Computed values

At the r²SCAN level, BaLi$_2$AgZn [I4mm] shows a softest optical mode frequency at q = 0 (negative if unstable) of 75.34 1/cm.
According to rVV10, Zr$_2$PbGeS$_6$Se$_2$ [Cm] (at 3 GPa) has a softest optical mode frequency at q = 0 (negative if unstable) of 37.96 1/cm.